r2SCAN predicts that FeCo5 (P-62m) has an ε_2 at 3 eV excluding the intraband (Drude) term of 15 and an ε_2 at 5 eV excluding the intraband (Drude) term of 4.7. r2SCAN+U gives Sr3AlV2O9 (P-3m1) an ε_2 at 0.5 eV excluding the intraband (Drude) term of 2.9, an ε_2 at 0.75 eV excluding the intraband (Drude) term of 4.4, an ε_2 at 1 eV excluding the intraband (Drude) term of 1.4, an ε_2 at 1.25 eV excluding the intraband (Drude) term of 0.22, an ε_2 at 1.5 eV excluding the intraband (Drude) term of 0.01 and an ε_2 at 2 eV excluding the intraband (Drude) term of 0.11.